First-principles data

[PBEsol] Cd2AsBr in R-3m (remark: doubtful: it includes the strain energy of another functional's geometry): E_form = -0.29 eV atom⁻¹
[r²SCAN] Sr2ZrTiO6 in I4/m: E_form = -3.51 eV atom⁻¹
[PBE] Ga2Al3As4Sb in R3m: E_form = -0.34 eV atom⁻¹
[r²SCAN] TiPt2Al3 in P-3m1 (remark: doubtful: it includes the strain energy of another functional's geometry): E_form = -0.59 eV atom⁻¹